NiSi (Pnma), MnP-type structure, axes b < a < c, in tension along [011], other stresses relaxed by r²SCAN (remark: the structure may change to another form before the highest stress; past the peak, where the crystal may have given way) => d(Ni–Ni) (most elongated Ni–Ni bond, tensile strain ε = 19.7%) 3.722 Å